Calculated properties

formula & symmetry & functional & ΔH$_f$ [eV atom⁻¹] \\
\hline
CrCsI$_4$K & P$\bar{4}$n2 & r2SCAN meta-GGA & -1.20 \\